Compound	Symmetry	System	Theory	Remark	Result
gaseous Ta(O)H2	-	name: dihydridooxotantalum	B2GP-PLYP-D3(BJ)//ωB97X-D3(BJ)	not checked against measurements	VIE 8.40 eV; ionization energy (adiabatic) 8.05 eV; electron affinity (vertical) 0.91 eV
the reaction AlClI3* → AlI3* + Cl* on Al-terminated θ-CuAl2(001)	-	-	r2SCAN+rVV10//rev-vdW-DF2	this method puts whole depositions too far uphill; an adsorbate has partly split	energy change of the surface reaction, each species adsorbed on its own -0.11 eV
germanium (space group Fd-3m) substitutionally doped with aluminum to 3.4×10²⁰ atoms/cm³ (0.781 atomic percent)	-	periodic dopants in the neutral charge state, undoped r2SCAN lattice vectors, spin-orbit effects omitted, bottom of the conduction band taken at L	LAK on r2SCAN geometries	not checked against measurements	change in energy on doping of the lowest level arising from the conduction band edge splitting 0.020 eV; unfolded spectral weight of the lowest component of the split conduction band minimum 87 %; conduction band edge shift ΔE$_c$ on doping (second-lowest split level) 0.107 eV; CB-edge spectral weight in the 2nd-lowest split level 11 %
ordered In$_{0.75}$Al$_{0.25}$As	P-43m	Fe replacing In, chemically ordered alloy	DFT-HSE06	this method missed its lab check on levels	zero-phonon line (ZPL) for electron capture at q = 0 0.62 eV; relaxation energy for electron capture in charge state 0 0.12 eV; mean phonon energy E$_{ph}$ for capture of an electron by the 0 charge state 29 meV; lower bound on the Huang–Rhys factor S for electron capture in charge state 0 4.2; classical activation energy for non-radiative electron capture by a centre of charge 0 0.51 eV; PL peak position for radiative electron capture by the 0 charge state 0.50 eV